DFT results

Within r2SCAN, an In2MnO8Te(010) slab (Cmmm) (10.4 Å thick) is found to have an electron affinity χ of 6.60 eV. Within rVV10, a 2D slab of CrGaSe3 (P2_1/m) (number of layers: 2) is found to have an electron affinity χ of 4.98 eV. Within r2SCAN+D3(BJ), a 2D slab of AlInSe3 (R3m) (number of layers: 2) (remark: doubtful) is found to have an electron affinity χ of 6.46 eV. A 2D slab of AsCoO4 (C2/m) (number of layers: 4) was studied in r2SCAN+D3(BJ), where its electron affinity χ equals 5.76 eV. an AlP3Si(001) slab (Pnma) (6.1 Å thick) was studied in HSE06, where its electron affinity χ equals 3.74 eV. Within HSE03, a Ge2Si2Sn(100) slab (C2/m) (H-capped slab of thickness 10.1 Å) is found to have an electron affinity χ of 3.60 eV. The (100) surface of GaAl4PAs4 (Imm2) (8.0 Å film) was studied in r2SCAN+D3(BJ), where its electron affinity χ equals 4.09 eV. Within PBEsol+D3, a 2D slab of gamma′-gallium selenide (number of layers: 3) is found to have an electron affinity χ of 4.07 eV. As measured, GaSe (phase not stated) has an electron affinity of 3.35 eV. a Cl6KLiMn(11-20) slab (P312) (6.2 Å thick) was studied in r2SCAN, where its electron affinity χ equals 6.41 eV. The (110) surface of Mg3BN3 (P4/mmm) (4.4 Å film) was studied in HSE06, where its electron affinity χ equals 2.74 eV. Within SG4, a Cd4S3Te(11-20) slab (R3m) (10.6 Å thick) is found to have an electron affinity χ of 4.13 eV. a Cl3CsGa(010) slab (P-1) (19.9 Å thick) was studied in PBEsol, where its electron affinity χ equals 2.14 eV. A 2D slab of AsCaClZn was studied in HSEsol, where its electron affinity χ equals 3.58 eV. Within r2SCAN+D4, a CdSe2Te2Zn3(11-20) slab (R3m) (10.5 Å thick) is found to have an electron affinity χ of 3.69 eV. a Mg2STe4Zn3(11-20) slab (R3m) (8.6 Å thick) was studied in LDA, where its electron affinity χ equals 3.36 eV. The (010) surface of orthorhombic-I ZrO2 (Pbca) (10.0 Å film) was studied in PBEsol, where its electron affinity χ equals 3.60 eV. Measurements on ZrO2 (phase not stated) find an electron affinity of 2.4 eV. Within HSEsol, a 2D slab of arsenic dioxide (Pnma) (number of layers: 2) is found to have an electron affinity χ of 4.64 eV. a GeSeSnTe(010) slab (Cc) (12.6 Å thick) was studied in HISS, where its electron affinity χ equals 4.09 eV. a scandium(III) sulfide(001) slab (Fddd) (5.5 Å thick) was studied in HSE06, where its electron affinity χ equals 3.36 eV. a LiPSr(11-20) slab (P-6m2) (6.4 Å thick) was studied in HISS, where its electron affinity χ equals 2.71 eV. Within HSE06, a CdS3Se2Zn4(100) slab (I-4m2) (3.9 Å thick) is found to have an electron affinity χ of 3.01 eV. Within HSE06, a B2Ba2CdO6(100) slab (C2/m) (12.7 Å thick) is found to have an electron affinity χ of 0.95 eV. The (11-20) surface of HgIn4P4S (R3m) (4.2 Å film) was studied in N12-SX, where its electron affinity χ equals 3.20 eV. Within HSE06, a HgO3Pb(11-20) slab (R-3) (8.7 Å thick) is found to have an electron affinity χ of 6.26 eV.